Fe4B6O12S (space group Cm) / r2SCAN+U / formation energy from the elements: -2.2 eV atom⁻¹